Calculated properties

With DFT (r2SCAN), we obtain for TiSi2-type TiGe₂ (substrate: MgO(001)) an in-plane strain for the best simple epitaxial match to (001)-oriented MgO of 4.2 % and a minimal coincident interface area (MCIA) with MgO(001) at 2% tolerance of 132 Å².